Relaxed structures from a DFT study of gaseous Sc(SMe)3; name: tris(methanethiolato)scandium

They can include metastable forms and fragments. An ion may have rearranged or come apart. Learned potentials proposed many of the starting structures.

The neutral form of Sc(SMe)3 (3 C, 9 H, 3 S and 1 Sc atoms, singlet), relaxed in ωB97X-D3(BJ):
16
pbc="F F F"
Sc 0.808 0.297 0.32
C 0.026 1.33 2.94
S 1.104 2.157 1.725
H -0.308 0.322 2.624
H 0.567 1.205 3.887
H -0.879 1.927 3.113
C -0.71 -2.354 -0.855
S -0.837 -1.389 0.684
H 0.14 -2.039 -1.477
H -1.639 -2.246 -1.433
H -0.575 -3.415 -0.601
C 0.361 0.875 -2.22
S 2.02 0.341 -1.698
H 0.397 1.887 -2.645
H -0.413 0.923 -1.408
H -0.066 0.179 -2.955

The cation of Sc(SMe)3 (3 C, 9 H, 3 S and 1 Sc atoms, charge +1, doublet), relaxed in ωB97X-D3(BJ):
16
pbc="F F F"
Sc -0.002 -0.312 0.228
C 2.319 0.461 1.405
S 2.368 -0.409 -0.177
H 2.803 1.442 1.308
H 1.294 0.651 1.811
H 2.842 -0.143 2.16
C 0.044 0.381 -2.408
S 0.559 1.566 -1.144
H -0.781 0.811 -2.992
H 0.883 0.136 -3.073
H -0.339 -0.599 -2.019
C -2.476 -0.829 0.913
S -1.267 -0.287 2.151
H -2.077 -0.941 -0.14
H -2.875 -1.822 1.161
H -3.296 -0.106 0.817

The anion of Sc(SMe)3 (3 C, 9 H, 3 S and 1 Sc atoms, charge -1, doublet), relaxed in ωB97X-D3(BJ):
16
pbc="F F F"
Sc -0.004 -0.002 -0.003
C -1.694 2.161 1.504
S -0.413 2.437 0.239
H -1.852 1.091 1.728
H -1.413 2.653 2.448
H -2.659 2.57 1.168
C -0.37 -3.031 0.68
S -1.278 -1.619 1.389
H 0.392 -2.723 -0.057
H -1.063 -3.715 0.167
H 0.151 -3.588 1.474
C 2.066 0.871 -2.183
S 1.676 -0.824 -1.64
H 3.127 1.099 -1.999
H 1.47 1.637 -1.657
H 1.865 0.984 -3.259

The neutral form of Sc(SMe)2 (2 C, 6 H, 2 S and 1 Sc atoms, doublet), relaxed in ωB97X-D3(BJ):
11
pbc="F F F"
Sc 0.328 0.657 0.13
C -0.306 -0.391 2.522
S -0.962 -1.155 1.004
H 0.47 0.398 2.365
H -1.099 0.078 3.105
H 0.206 -1.131 3.135
C 0.208 0.223 -2.494
S 1.239 1.588 -1.862
H -0.563 0.604 -3.162
H 0.825 -0.506 -3.018
H -0.346 -0.365 -1.725

The cation of Sc(SMe)2 (2 C, 6 H, 2 S and 1 Sc atoms, charge +1, singlet), relaxed in ωB97X-D3(BJ):
11
pbc="F F F"
Sc 0.098 0.822 0.117
C -0.244 -0.394 2.403
S -0.523 -1.251 0.822
H 0.121 0.667 2.32
H -1.164 -0.329 2.982
H 0.532 -0.901 2.975
C 0.152 0.221 -2.38
S 1.533 1.126 -1.618
H -0.264 0.8 -3.202
H 0.474 -0.761 -2.72
H -0.716 0.002 -1.699

The anion of Sc(SMe)2 (2 C, 6 H, 2 S and 1 Sc atoms, charge -1, singlet), relaxed in ωB97X-D3(BJ):
11
pbc="F F F"
Sc -1.315 -1.872 0.335
C 1.014 -0.55 -1.386
S 1.027 -2.098 -0.416
H 1.769 0.139 -1
H 0.045 -0.041 -1.35
H 1.237 -0.765 -2.433
C -0.639 1.084 1.293
S -2.222 0.398 0.69
H -0.315 1.9 0.644
H -0.762 1.468 2.307
H 0.16 0.336 1.315
